First-principles data

ZrPd7As2 (zirconium palladium arsenide) (I4/mmm, No. 139), (100) surface, 8.1 Å film; vdW-DF2; work function Φ: 4.92 eV
InAl3P3Sb (R3m, No. 160), point defect Mg_Al (next to 4 P), 1 in 12; GGA-PBEsol (remark: doubtful: the moment doesn't fit the electron count, so bands are partly filled on this k-mesh); total spin moment per cell: 0.553 μB; largest atomic spin magnetic moment: 0.054 μB
intermetallic Ti2TaMo3 (P4mm, No. 99), (110) surface, 8.9 Å film; GGA-PBEsol; surface formation energy: 2.51 J m-2
intermetallic AgCu3In (P-1, No. 2); GGA-PBEsol; bulk modulus B: 119 GPa
CoIrRu16 (C2/m); rSCAN; DOS within ~0.4 eV of E_F: 1.057 states/eV per atom
Sc2PBi (P6_3/mmc, No. 194), (11-20) surface, 9.4 Å film; r2SCAN+SOC; DOS within ~0.2 eV of E_F: 0.576 states/eV per atom
Ta2NbCN2 (Cm, No. 8), neutral point defect Va_Ta (site 3 of 4), 36-atom cell, from the pure elements; r2SCAN+SOC (remark: doubtful: it includes the strain energy of another functional's geometry); E_form: 3.89 eV
ZnPS3, neutral P vacancy in a sheet, 30-atom cell; GGA-PBEsol (remark: doubtful); EA: 4.82 eV
Ba6SiGeO2 (I-42m, No. 121); r²SCAN; heat of formation: -1.47 eV per atom
Sc2RuPd (P4/mmm); PET-MAD-S 1.6 (machine-learned potential); volume per atom: 17.0 Å³ per atom
intermetallic TaPd (P4/nmm, No. 129); rev-vdW-DF2; DOS within ~0.4 eV of E_F: 0.630 states/eV per atom
InGa2AsSb2 (Imm2, No. 44), (010) surface, 12.9 Å film; r²SCAN; calculated minimum direct energy gap: 0.959 eV
Cu3BiO4 (copper bismuth oxide) (Pm-3n, No. 223), neutral point defect H_i, 32-atom cell; r2SCAN+SOC; DOS within ~0.4 eV of E_F: 0.380 states/eV per atom
γ-MoC, point defect In_Mo, 1 in 18; PET-OMat-S (machine-learned potential); energy of substitution: 4.71 eV
Fr2Li2ZnHgSe4 (C222, No. 21); PET-MAD-S 1.6 (machine-learned potential); modulus of rigidity (Hill average): 17.83 GPa; VRH Young's modulus: 43.36 GPa; highest zone-center phonon frequency of the computed cell: 330.0 cm-1; formation energy referenced to the I-4m2 phases of FrLiHgSe2 and FrLiZnSe2: -6.978 meV atom⁻¹; Poisson's ratio (Voigt–Reuss–Hill average): 0.216; isotropic aggregate V_P: 2.863 km/s
intermetallic Zr6MnSn2 (P-62m, No. 189); r²SCAN; lattice parameter along the a axis: 7.998 angstrom; cell parameter along the c axis: 3.492 angstrom; ρ_calc: 7.208 g/cm^3; avg. NN distance r_NN: 2.836 angstrom; Sn–neighbour distance averaged over the 11 closest atoms: 3.130 angstrom
Zn5SSe3Te (R3m), Cl substituting for S, 1 in 4; GGA-PBEsol (remark: doubtful); energy of substitution: 1.24 eV
Sc2TiNbGe2 (scandium titanium niobium germanide) (P-4m2, No. 115), point defect Ta_Sc, 1 in 8; r²SCAN; energy of substitution: 1.24 eV
Ti4WAl2C3 (titanium tungsten aluminum carbide) (R3m, No. 160), neutral point defect Al_W, 40-atom cell; v2-sregTM; DOS within ~0.4 eV of E_F: 0.355 states/eV per atom
WP2 (Cmc21); r2SCAN+rVV10+SOC; DOS within ~0.4 eV of E_F: 0.167 states/eV per atom
Ba2Cu2SSe2 (C2/m, No. 12), point defect Ni_Cu, 1 in 8; GGA-PBEsol; calculated energy gap between occupied and unoccupied states: 0.000 eV
Ba2Sr2TiCoO8 (Amm2, No. 38); SOGGA; degree of spin polarisation around E_F: -67.90 %; largest atomic spin magnetic moment: 0.675 μB
V3Ga2N (vanadium gallium nitride) (P4_132, No. 213), point defect C_N, 1 in 4; HSE; energy of substitution: 1.00 eV
intermetallic Mg2La3In4 (C2/m, No. 12), (010) surface, 9.9 Å film; PET-OMAD-S (machine-learned potential); surface formation energy: 0.72 J m-2